Simulation summary

Q: What does DFT (PBEsol) give for W_Zn in chalcopyrite zinc tin arsenide (1 in 8)?
A: The energy of substitution is 2.97 eV.

Q: What does r²SCAN+D3(BJ) give for P substituting for O in La5Sn3O [P63/mcm] (1 in 4)?
A: The energy of substitution is 2.61 eV.

Task: estimate the BEEF-vdW result for I_Br (site 2 of 2) in CaH2PbO2Br2 [Cm] (1 in 8) (remark: doubtful: it includes the strain energy of another functional's geometry).
Answer: energy of substitution 0.62 eV

Task: estimate the MACE-MPA-0 (machine-learned potential) result for Ba substituting for Ca in CaTl2O4 [Cmcm] (1 in 6).
Answer: energy of substitution 0.96 eV

Task: estimate the DFT (r2SCAN) result for Ag_Fe in Co2FeAl intermetallic [Fm-3m] (1 in 8).
Answer: energy of substitution 2.56 eV

Q: What does PET-MAD-S 1.6 (machine-learned potential) give for Ge_As (site 3 of 3) in Al6As5Sb [P-4m2] (1 in 20)?
A: The energy of substitution is 1.95 eV.

Task: estimate the PET-MAD-S 1.6 (machine-learned potential) result for K substituting for Ra in RaSrHfSnO6 [F-43m] (1 in 4).
Answer: energy of substitution 2.42 eV

Task: estimate the DFT (r2SCAN) result for Nb substituting for W in Sc2WRh9 [P4/mmm] (1 in 4).
Answer: energy of substitution -1.07 eV

Q: What does DFT-LDA give for Ga_In in Y6FeIn2 intermetallic [P-62m] (1 in 6) (remark: doubtful: it includes the strain energy of another functional's geometry)?
A: The energy of substitution is -0.05 eV.

Q: What does DFT (PBEsol) give for Ge_S in B3 beryllium sulfide (1 in 27)?
A: The energy of substitution is 5.57 eV.

Task: estimate the DFT (PBEsol) result for Pb_Al in Heusler TiCo2Al (1 in 8).
Answer: energy of substitution 2.52 eV

Task: estimate the optPBE-vdW result for Cd_Zn in CuZnRhO4 (copper zinc rhodium oxide) [Imma] (1 in 4).
Answer: energy of substitution 0.84 eV

Q: What does optB88-vdW give for As_Te in ordered NbSe1.5Te0.5 [P-6m2] (1 in 6) (remark: doubtful: it includes the strain energy of another functional's geometry)?
A: The energy of substitution is 0.59 eV.

Q: What does PET-MAD-S 1.6 (machine-learned potential) give for Cl_Te in kesterite-type Cu2ZnGeTe4 (1 in 16)?
A: The energy of substitution is -0.34 eV.

Q: What does DFT (PBEsol) give for Cd_Ti in Ti2Pd3 intermetallic [C2/m] (1 in 12)?
A: The energy of substitution is 0.56 eV.

Q: What does MACE-MPA-0+D3(BJ) (machine-learned potential) give for In_Sn in Hf2SnS3Se3 [P3m1] (1 in 4)?
A: The energy of substitution is 0.11 eV.

Q: What does hybrid DFT (HSE06) give for Zn_Mg in Mg3Rh3Ge (magnesium rhodium germanide) [R-3m] (1 in 12) (remark: doubtful: it includes the strain energy of another functional's geometry)?
A: The energy of substitution is 0.18 eV.

Task: estimate the DFT (r2SCAN) result for Zn substituting for Fe in Rh2O3(II)-type Fe2O3 [Pbcn] (1 in 16) (remark: doubtful).
Answer: energy of substitution 0.53 eV

Q: What does hybrid DFT (HSE06) give for Nb_Zr (4-fold site) in Zr5Ni4Al intermetallic [P4/m] (1 in 15)?
A: The energy of substitution is 0.70 eV.

Q: What does DFT (PBEsol) give for Zn_Pd (site 2 of 3) in Hf4RhPd3 intermetallic [Pm] (1 in 12)?
A: The energy of substitution is 1.17 eV.

Q: What does hybrid DFT (HSE06) give for Ga substituting for Si in CaPdAlSi2 [I-4m2] (1 in 18)?
A: The energy of substitution is -0.03 eV.

Task: estimate the DFT (r2SCAN) result for C substituting for N (site 4 of 4) in Ta7NbN4 [P3m1] (1 in 16).
Answer: energy of substitution 0.39 eV

Q: What does DFT (r2SCAN) give for Hg substituting for In in Li2AgInCl6 [R3] (1 in 4)?
A: The energy of substitution is 3.32 eV.

Task: estimate the SevenNet-0+D3(BJ) (machine-learned potential) result for S_N (next to 4 Hf) in LaCuHf2N4 (lanthanum copper hafnium nitride) [Cmcm] (1 in 16).
Answer: energy of substitution 0.13 eV